DFT results

a mean-field microkinetic model on rev-vdW-DF2 (worse than guessing on published processes) predicts that thermal ALD of iridium films on Ir(111) from IrH(PF$_{3}$)$_{4}$, with O$_{3}$ as the second reactant (doses: 10 Pa for 2 s then 100 Pa for 10 s, with 5 s purges) (remark: this model missed its lab check; saturation is unsure, as dense layers rebuild the surface; self-limited growth) has a net Ir growth per cycle (100 °C) of 4.8 atoms/nm² and a net Ir growth per cycle (300 °C) of 2.4 atoms/nm². a mean-field microkinetic model on RPBE//rev-vdW-DF2 (worse than guessing on published processes) gives thermal ALD of IrSi on Si-terminated IrSi(011) (axes b < a < c) from Ir(EtCp)(cod), then Si2H6 (doses: 10 Pa for 2 s then 100 Pa for 10 s, with 5 s purges, cod: 1,5-cyclooctadiene) (remark: this model missed its lab check; growth from the precursor alone may be false; the model has no sink for the precursor's carbon, so any that stays limits growth; no growth of IrSi; that may be false, as this functional puts deposition too far uphill) a net Ir growth per cycle (400 °C) of 0.00 atoms/nm² and a net Si growth per cycle (400 °C) of 0.00 atoms/nm².